First-principles data

Q: What does LDA on r²SCAN+rVV10 geometries give for the 180° domain wall on (010) in polar orthorhombic (Pca21) Zr0.911Si0.089O2 (with the tetragonal pattern reversed and the polar layers in register, which is locally Pbca, one random arrangement of 168 sites) (remark: not checked against measurements; a lower form on the path isn't counted)?
A: The domain wall formation energy (DWE) is 8 mJ/m².

Task: estimate the HSE06 on r²SCAN+rVV10 geometries result for the 180° domain wall parallel to (11-20) in AgI (wurtzite, P6_3mc) (armchair inversion domain boundary, +3% biaxial strain perpendicular to the c axis) (remark: not checked against measurements; the functionals may have ended in unlike forms of the wall).
Answer: domain wall formation energy (DWE) 64.2 mJ/m²

Q: What does HSE06 on r²SCAN+rVV10 geometries give for the 180° domain wall on (010) in polar orthorhombic (Pca21) Zr0.982Si0.018O2 (with the tetragonal pattern reversed and the polar layers in register, which is locally Pbca, one random arrangement of 168 sites) (remark: not checked against measurements)?
A: The domain wall formation energy (DWE) is 8 mJ/m².

Q: What does HSE06 on r²SCAN+rVV10 geometries give for the 180° domain wall on (010) in polar orthorhombic (Pca21) Zr0.75Hf0.25O2 (with the tetragonal pattern reversed and the polar layers in register, which is locally Pbca, cations ordered with one Hf in each 12-atom cell) (remark: not checked against measurements)?
A: The domain wall formation energy (DWE) is -8 mJ/m².

Task: estimate the HSE06 on r²SCAN+rVV10 geometries result for the 180° domain wall on (010) in polar orthorhombic (Pca21) HfO2 (with the tetragonal pattern reversed and the polar layers in register, which is locally Pbca, strained across the polar axis by +3% along a and 0% along b) (remark: not checked against measurements).
Answer: domain wall formation energy (DWE) 36.4 mJ/m²

Q: What does r2SCAN give for the 90° head-to-tail DW on (011) in o-Hf0.5Zr0.5O2 (Pca2_1) (a twin that exchanges b and c, by the operation (a,c,b), cations ordered in planes that alternate along a) (remark: not checked against measurements)?
A: The domain wall formation energy (DWE) is 264.7 mJ/m², the DW motion barrier for a uniform one-step displacement of the whole wall, O confined to its cation tetrahedron is 12.0 mJ/m² and the polarization jump across the domain wall, O kept within its cation tetrahedron is 73.6 μC/cm².

Q: What does HSE06 on r²SCAN+rVV10 geometries give for the 180° domain wall parallel to (11-20) in CuBr (wurtzite, P6_3mc) (armchair IDB) (remark: not checked against measurements; the functionals may have ended in unlike forms of the wall; a lower form on the path isn't counted)?
A: The domain wall formation energy (DWE) is 144.2 mJ/m².